Compound & Space group & Case & Theory & Electron work function [eV] \\
\hline
UAsS & I4/mmm & (100) surface plane, 3.8 Å film & PBEsol & 4.56 \\